Simulation summary

| Formula | Space group | Case | Theory | Remark | Relative energy per cell of 6 atoms (reference spin state: largest moment 0.16 μB, sum of moments 0.46 μB) [eV] |
|---|---|---|---|---|---|
| hafnium disilicide | Cmcm | free-standing [100] nanowire (d = 0.58 nm), 6-atom Hf$_{2}$Si$_{4}$ repeat unit, competing spin configuration, largest moment 0.15 μB, sum of moments 0.36 μB | r2SCAN | magnetic here, unlike the bulk, perhaps spuriously | -0.015 |